## Ba3Nb4O12 in Im-3m, no. 229
Boltzmann equation in the hybrid HSE06 results
remark: without scattering by electrons; metallic, and in good metals electrons carry most of the heat; the lattice part leaves out scattering by electrons, so may be too high
charge-carrier thermal conductivity LσT at 300 K calculated with r²SCAN: 39.00 W/mK
highest-to-lowest directional ratio of lattice thermal conductivity κl at 300 K obtained by solving the BTE with HSE06: 1.00
HSE06-BTE phonon thermal conductivity at 300 K, minimised over all directions: 8.93 W/mK
average lattice thermal conductivity at 300 K from the Boltzmann transport equation (HSE06): 8.93 W/mK

## MoFe2 Laves phase in P6_3/mmc, no. 194
r2SCAN results
maximum local magnetic moment: 2.72 μ_B
μ_0M_s: 1.60 T
Fermi-level spin polarization magnitude: 0.00 %
ferromagnetic stabilization energy relative to the lowest competing magnetic order: 23 meV per magnetic atom